| Compound | Space group | Case | Theory | Remark | ΔV/V [%] |
|---|---|---|---|---|---|
| In4GaAs3Sb2 | No. 160 | at a pressure of 6 GPa | DFT-r2SCAN | - | -8.962 |
| InGa5P3Sb3 | No. 156 | at a pressure of 2 GPa | DFT-r2SCAN | - | -3.034 |
| Cd2Zn3S2Te3 | No. 160 | at a pressure of 0.5 GPa | DFT-HSE06 | - | -0.959 |
| Sr2BiSbO6 | No. 148 | at a pressure of 2 GPa | DFT-r2SCAN | - | -1.464 |
| AlBP2 | P-4m2 | at 4 GPa | DFT-r2SCAN | - | -3.157 |
| Sc2GaAlN4 | No. 123 | at a pressure of 5 GPa | DFT-HSE06 | - | -2.090 |
| Mg4ZnO5 | I4/mmm | at 3 GPa | DFT-r2SCAN | - | -1.645 |
| Ge4SSeTe2 | R3m | at 1.5 GPa | DFT-r2SCAN | - | -4.387 |
| TiPt2Se6 | No. 164 | at a pressure of 8 GPa | r²SCAN+D3(BJ) | - | -12.42 |
| Ba2CdWO6 | No. 87 | at a pressure of 6 GPa | DFT-HSE06 | - | -4.072 |
| GaAlPSb | P-4m2 | at 3 GPa | DFT-r2SCAN | - | -3.936 |
| LiO | P42/mnm | at 12 GPa | DFT-r2SCAN | - | -18.83 |
| bcc SF6 | Im-3m | at 8 GPa | HSE06+D3 | doubtful: two programs disagree under rVV10 | -21.47 |
| wurtzite beryllium oxide | - | at a pressure of 2 GPa | DFT-r2SCAN | - | -0.887 |
| InGa3Te3S | No. 156 | at a pressure of 1.5 GPa | r²SCAN+D3(BJ) | - | -4.839 |
| GaAlB3N5 | No. 160 | at a pressure of 5 GPa | DFT-HSE06 | - | -1.707 |
| HgP2 | P63/mmc | at 4 GPa | rVV10 | - | -11.70 |
| ScGaAl2N4 | No. 156 | at a pressure of 1.5 GPa | DFT-r2SCAN | - | -0.792 |
| Cd3Zn3SeTe5 | No. 156 | at a pressure of 1 GPa | DFT-HSE06 | - | -2.171 |
| Zr2Sn2PtS10 | P-3m1 | at 1 GPa | r²SCAN+D3(BJ) | - | -2.905 |
| GaAl5P6 | P-4m2 | at 1 GPa | DFT-r2SCAN | - | -1.075 |
| ScGaN2 | R-3m | at 5 GPa | DFT-r2SCAN | - | -2.128 |
| SnGeSi4 | No. 156 | at a pressure of 2 GPa | DFT-r2SCAN | - | -2.366 |
| Mg2Pb2SnS5 | No. 160 | at a pressure of 2 GPa | DFT-r2SCAN | - | -2.842 |
| SnGeSeTe | No. 99 | at a pressure of 1.5 GPa | DFT-PBEsol | - | -3.078 |
| Ti3S2Te4 | P3m1 | at 4 GPa | r²SCAN+rVV10 | - | -9.109 |
| SrCa2O3 | P-3m1 | at 6 GPa | DFT-r2SCAN | - | -4.879 |
| InAl2BN4 | No. 111 | at a pressure of 7.5 GPa | DFT-r2SCAN | - | -3.200 |
| In5N4P | No. 160 | at a pressure of 10 GPa | DFT-r2SCAN | - | -7.064 |
| Y3PdAg2 | P4/mmm | at 1 GPa | DFT-r2SCAN | - | -1.219 |
| 15R-silicon carbide | - | at a pressure of 5 GPa | DFT-r2SCAN | - | -2.086 |
| SrCaO2 | No. 123 | at a pressure of 2 GPa | DFT-r2SCAN | - | -1.831 |